According to rSCAN, ScW [P4/nmm] (on the lattice of TiW) has a density of states within about 0.2 eV of the Fermi level of 0.692 states/eV per atom and a mean Fermi velocity of 4.190 10⁵ m/s.
At the DFT (LDA) level, Hf2ZnN [P63/mmc, #194] (3 GPa) shows a density of states within about 0.2 eV of the Fermi level of 0.414 states/eV per atom.
According to r2SCAN+SOC, CaMgPt2Al [I-4m2, #119] has a density of states within about 0.2 eV of the Fermi level of 0.370 states/eV per atom.
At the r2SCAN+SOC level, PtAg2In [I-4m2] shows a density of states within about 0.2 eV of the Fermi level of 0.329 states/eV per atom and a mean Fermi velocity of 10.61 10⁵ m/s.
At the optB88-vdW level, La2CoNiO6 [R-3, #148] (under +3.6% shear between [11-20] and [1-100]) shows a density of states within about 0.2 eV of the Fermi level of 0.647 states/eV per atom, a spin polarisation near the Fermi level of -48.33 % and a largest spin moment on one atom of 0.969 μB.
According to r2SCAN+D4, SrMgZn5 [I-4m2, #119] has a density of states within about 0.2 eV of the Fermi level of 0.253 states/eV per atom.
According to hybrid DFT (HSE06), ZrSe [P63/mmc, #194] has a density of states within about 0.2 eV of the Fermi level of 0.224 states/eV per atom.
According to DFT (LDA), L11 PtCu [R-3m, #166] (ε_biax = +4.5% in the (11-20) plane, all other strains zero) has a density of states within about 0.2 eV of the Fermi level of 0.480 states/eV per atom and a mean Fermi velocity of 6.877 10⁵ m/s.
At the hybrid DFT (HSE06) level, Ga2Al2AsN3 [P3m1, #156] shows a density of states within about 0.2 eV of the Fermi level of 0.092 states/eV per atom.
At the DFT-PBEsol level, C54 TiGe2 [Fddd, #70] shows a density of states within about 0.2 eV of the Fermi level of 0.360 states/eV per atom, a Drude plasma energy (mean over directions) of 4.888 eV and a resistivity times mean free path, ρλ (mean over directions) of 14.09 10⁻¹⁶ Ω m².
At the SCAN level, HfCdZn4 [P4/mmm] shows a density of states within about 0.2 eV of the Fermi level of 0.272 states/eV per atom.
According to r2SCAN+rVV10, CoSn [P21/m] (on the lattice of AuSn) has a density of states within about 0.2 eV of the Fermi level of 0.616 states/eV per atom, a mean Fermi velocity of 4.777 10⁵ m/s, a spin polarisation near the Fermi level of -34.08 % and a largest spin moment on one atom of 1.897 μB.
According to HISS+SOC, InGa3AsSb3 [Cm, #8] has a density of states within about 0.2 eV of the Fermi level of 0.340 states/eV per atom.
At the DFT (r2SCAN) level, SrLiO2 [P4/mmm, #123] shows a density of states within about 0.2 eV of the Fermi level of 0.849 states/eV per atom, a mean Fermi velocity of 2.385 10⁵ m/s, a Drude plasma energy (mean over directions) of 3.657 eV, a Drude plasma energy (in the basal plane) of 4.454 eV, a resistivity times mean free path, ρλ (mean over directions) of 10.82 10⁻¹⁶ Ω m² and a resistivity times mean free path, ρλ (in the basal plane) of 7.410 10⁻¹⁶ Ω m².
According to hybrid DFT (HSE06), BaSrTa2O6 [P4/mmm, #123] (under +1.2% shear between [001] and [110]) has a density of states within about 0.2 eV of the Fermi level of 0.210 states/eV per atom, an energy relative to the unstrained cell of 0.359 meV/atom and a shear stress of 0.730 GPa.
At the TM level, InB3Sb2As2 [Amm2, #38] (ε_biax = -4.5% in the (001) plane, all other strains zero) (remark: doubtful: it relaxed to a cell whose proportions differ from the given one's by over 8%) shows a density of states within about 0.2 eV of the Fermi level of 0.177 states/eV per atom, an energy relative to the unstrained cell of 54.69 meV/atom and a mean in-plane stress, positive in tension of -11.68 GPa.
According to DFT-PBEsol, Pt5Cd [C2/m] (on the lattice of Pt5Zn) has a density of states within about 0.2 eV of the Fermi level of 1.008 states/eV per atom.
At the DFT (r2SCAN) level, SrLaO4 [Cm] (+2.25% biaxial strain in the (100) plane, other dimensions held) (remark: doubtful: the average over energy may be far from the value at the Fermi level itself, and can even change the other way) shows a density of states within about 0.2 eV of the Fermi level of 1.147 states/eV per atom.
According to LDA (VWN), Ca3Mg [P-6m2, #187] has a density of states within about 0.2 eV of the Fermi level of 1.286 states/eV per atom.
At the DFT-PBEsol level, LuZrPSe [R3m, #160] shows a density of states within about 0.2 eV of the Fermi level of 0.291 states/eV per atom, a mean Fermi velocity of 3.450 10⁵ m/s, a shear modulus (Hill average) of 59.70 GPa, a Young's modulus (Hill average) of 151.2 GPa, an elastic constant C11 of 168.2 GPa and an elastic constant C12 of 63.76 GPa.
According to TPSS, Hg4SnSe3Te2 [R3m] (remark: doubtful) has a density of states within about 0.2 eV of the Fermi level of 0.330 states/eV per atom.
At the DFT (LDA) level, La2AgSi3 [P-6m2] shows a density of states within about 0.2 eV of the Fermi level of 0.597 states/eV per atom.
At the hybrid DFT (HSE06) level, Ru2CuAl3 [Cmmm] (at 7.5 GPa) shows a density of states within about 0.2 eV of the Fermi level of 0.189 states/eV per atom.
At the hybrid DFT (HSE06) level, Y2PtZn [Amm2, #38] shows a density of states within about 0.2 eV of the Fermi level of 0.657 states/eV per atom and a mean Fermi velocity of 3.886 10⁵ m/s.